Computed values

We ran LDA on ordered In0.25Ga0.75As0.25Sb0.75 (R3m) and found that its DOS within ~0.2 eV of EF is 0.058 states/eV per atom.
We ran PBEsol on neutral Zn_i in HgZn5Te6 (P-4m2) (24-atom cell, from the pure elements) and found that its ΔEf is 1.29 eV.
We ran r2SCAN on Sn_As in ordered GaP0.5As0.25Sb0.25 (Pm) (1 in 4) and found that its lattice constant a is 6.952 angstrom, its lattice parameter b is 4.012 angstrom, its cell length c is 7.046 angstrom, its average bond length at the dopant site (4 nearest neighbors) is 2.561 angstrom and its relative change in volume per atom is 1.348 %.
We ran LDA on neutral Ni_Y in YNiCuZn (R3m) (32-atom cell, from the pure elements) (remark: doubtful: it includes the strain energy of another functional's geometry) and found that its ΔEf is 3.72 eV.
When the (11-20) surface of CsNiBr3 (P63/mmc) (14.8 Å film) is calculated with HSE06, the electron affinity (EA) is 3.50 eV.
When Pb_Ga in TiNbMoGa (P4mm) (1 in 8) is calculated with OFR2 (remark: doubtful: it includes the strain energy of another functional's geometry), the energy of substitution is 1.55 eV.
When a (110) thin film of Hf3RhCu2 (about 9 Å thick ({110} on the underlying cubic axes), with Au for the outermost Cu) is calculated with HSE03, the computed Eg is 0.00 eV.
We ran r2SCAN on neutral O_i in Ru5Rh4Pt (Pm) (40-atom cell, from the pure elements) and found that its ΔEf is 1.60 eV.
When BaGa2O4 (P6_322) is calculated with PBEsol, the cell volume per atom is 15.7 A^3/atom.
We ran r2SCAN+rVV10 on the (11-20) facet of TlNiGaF6 (P312) (5.2 Å film) and found that its computed Eg is 2.69 eV.
When CsAlTe2 (C2/c) is calculated with PBEsol, the conduction-band effective mass is 0.75 m0.
We ran LDA on neutral v_Ru in V5RuSi2 (P-4m2) (32-atom cell, from the pure elements) (remark: doubtful: it includes the strain energy of another functional's geometry) and found that its ΔEf is 4.06 eV.